Calculated properties

AlAuS₂ (P6₃/mmc), temp. 600 K by r²SCAN => lattice thermal conductivity (k_L) 7.9 W/(m·K), phonon thermal conductivity of the isotopically pure crystal 7.9 W/(m·K), lattice thermal conductivity at a grain size of 100 nm 5.4 W/(m·K), phonon thermal diffusivity D_ph 3.8 mm²/s, constant-volume volumetric heat capacity ρc_v 2.06 MJ/(m³ K), C_v-weighted anharmonic phonon linewidth as % of frequency 3.1
CsGdSe₃Zn (Cmcm), temp. 300 K by r2SCAN+rVV10 => κ_L,a 2.5 W/(m·K), κ_L along b 0.67 W/(m·K), lattice part of the thermal conductivity along c 1.3 W/(m·K)
NdSF (P4/nmm), at 600 K by r²SCAN => lattice thermal conductivity (k_L) 2.7 W/(m·K), phonon thermal conductivity of the isotopically pure crystal 2.7 W/(m·K), lattice thermal conductivity at a grain size of 100 nm 2.2 W/(m·K), phonon thermal diffusivity D_ph 1.2 mm²/s, constant-volume volumetric heat capacity ρc_v 2.25 MJ/(m³ K), C_v-weighted anharmonic phonon linewidth as % of frequency 4.5
MgMnO2 (R-3m), at 600 K by r2SCAN+U => lattice thermal conductivity (k_L) 6.5 W/(m·K), phonon thermal conductivity of the isotopically pure crystal 6.5 W/(m·K), lattice thermal conductivity at a grain size of 100 nm 5.2 W/(m·K), phonon thermal diffusivity D_ph 1.7 mm²/s, constant-volume volumetric heat capacity ρc_v 3.85 MJ/(m³ K), C_v-weighted anharmonic phonon linewidth as % of frequency 5.1
Cl₄Ta (C2/m), temp. 300 K by r2SCAN+rVV10 => κ_L,a 0.76 W/(m·K), κ_L along b 8.6 W/(m·K), lattice part of the thermal conductivity along c 0.81 W/(m·K)
F₆Mg₂Ni (P4₂/mnm), temp. 600 K by r2SCAN+U => κ_L,a 6.0 W/(m·K), κ_L along b 6.0 W/(m·K), lattice part of the thermal conductivity along c 8.1 W/(m·K)
SrCo2(PO4)2 (P-1), at 300 K by r2SCAN+U => κ_L,a 2.5 W/(m·K), κ_L along b 2.1 W/(m·K), lattice part of the thermal conductivity along c 2.1 W/(m·K)
SrCaMgSbAs (Cmc21), at 600 K by r2SCAN+rVV10 => κ_L,a 1.4 W/(m·K), κ_L along b 0.98 W/(m·K), lattice part of the thermal conductivity along c 1.1 W/(m·K)
Al₃Fe (P4₂/mnm), temp. 600 K by r²SCAN => κ_L,a 4.7 W/(m·K), κ_L along b 4.7 W/(m·K), lattice part of the thermal conductivity along c 3.6 W/(m·K)
AcOBr (P4/nmm), at 300 K by r²SCAN => κ_L,a 6.7 W/(m·K), κ_L along b 6.7 W/(m·K), lattice part of the thermal conductivity along c 1.5 W/(m·K)
perovskite O₃SmTi, temp. 300 K by r2SCAN+U => lattice thermal conductivity (k_L) 6.2 W/(m·K), phonon thermal conductivity of the isotopically pure crystal 6.3 W/(m·K), lattice thermal conductivity at a grain size of 100 nm 4.1 W/(m·K), phonon thermal diffusivity D_ph 2.3 mm²/s, constant-volume volumetric heat capacity ρc_v 2.75 MJ/(m³ K), C_v-weighted anharmonic phonon linewidth as % of frequency 2.0
Mg2ScCr3S8 (R-3m), at 600 K by r²SCAN => lattice thermal conductivity (k_L) 7.0 W/(m·K), phonon thermal conductivity of the isotopically pure crystal 7.0 W/(m·K), lattice thermal conductivity at a grain size of 100 nm 4.2 W/(m·K), phonon thermal diffusivity D_ph 3.4 mm²/s, constant-volume volumetric heat capacity ρc_v 2.05 MJ/(m³ K), C_v-weighted anharmonic phonon linewidth as % of frequency 1.6